With mBEEF, we obtain for NaZnAs in P-6m2 a formation enthalpy of -0.44 eV atom⁻¹.
With HSE06, we obtain for Y3PtZn2 in P4/mmm, tetragonal (remark: without LO-TO splitting) a highest-frequency Γ mode without LO–TO splitting of 186 cm-1.
With PET-OMAD-S (machine-learned potential), we obtain for ordered In0.5Ga0.5AlO3 in R-3, rhombohedral (under uniaxial strain of -0.5% in the [0001] direction) a ΔE vs. the undeformed cell of 0.191 meV/atom and a longitudinal stress in uniaxial tension (+) or compression (−) of -1.182 GPa.
Calculations on ordered MoS0.5SeTe0.5 in R3m, rhombohedral (under biaxial strain of +2.4% in the (0001) plane) with rVV10 yield a ΔE vs. the undeformed cell of 13.99 meV/atom and an average in-plane normal stress (+ tensile, − compressive) of 4.171 GPa.
Calculations on SrAu2Ga in R-3m, rhombohedral with LDA yield an electronic density of states near the Fermi level (within about 0.2 eV) of 0.435 states/eV per atom and an average electron speed at the Fermi level of 8.229 10⁵ m/s.
With TASK, we obtain for ordered Mg0.25Cd0.75S0.25Te0.75 in P3m1, trigonal an effective mass of electrons of 0.18 m_e.
With LDA, we obtain for MgYCu2 in Fm-3m, cubic a K_0 of 85 GPa.
With r²SCAN, we obtain for 15R-SiC (under uniaxial strain of +0.8% in the [11-20] direction) a softest optical mode frequency at q = 0 (negative if unstable) of 169.8 cm-1.
Calculations on Y2LuAlS6 in R3, rhombohedral with PBEsol yield a static dielectric constant κ of 17.2.
Calculations on LaGaSe2 in P21, monoclinic with PBEsol yield a formation enthalpy of -1.38 eV atom⁻¹.
With HSE06, we obtain for Mg2WPt3 in P4/mmm, tetragonal (remark: doubtful: it includes the strain energy of another functional's geometry) a formation enthalpy of -0.69 eV atom⁻¹.
Calculations on La6Ti3O2 in I4/mmm with PBEsol (remark: without LO-TO splitting) yield a highest-frequency Γ mode without LO–TO splitting of 376 cm-1.